Simulation summary

cation-deficient wurtzite Zn0.67Mg0.33O with 4.17% of cation sites vacant to compensate Ce on 4.17% of cation sites, zero stress, one Zn28Mg16Ce2O48 SQS supercell, best unconstrained minimum-energy path found for switching 48 f.u. by HSE06 on r²SCAN+rVV10 geometries → calculated energy band gap (at the transition state) 3.2 eV
rocksalt-structured GaN with 12.5% of its cation sites taken by Be and 12.5% by Hf, cell and ions relaxed to zero stress, single Ga36Be6Hf6N48 SQS cell by DFT-PBEsol (remark: the same calculation in HSE06 missed its lab check) → calculated energy band gap (counting any defect levels) 1.5 eV
zinc blende AlN with Si on 2.08% of the cation sites and C on 2.08% of the anion sites, stress-free, one quasi-random Al47SiCN47 cell by HSE06 on r²SCAN+rVV10 geometries (remark: this method missed its lab check) → calculated energy band gap (counting any defect levels) 3.8 eV
P21/c monoclinic phase of Hf0.5Zr0.5O2 with Y dopants on 3.12% of cation sites and P co-dopants on 3.12%, cell and ions relaxed to zero stress, single Hf15Zr15YPO64 SQS cell by HSE06 on r²SCAN+rVV10 geometries (remark: not checked against measurements) → calculated energy band gap (counting any defect levels) 5.4 eV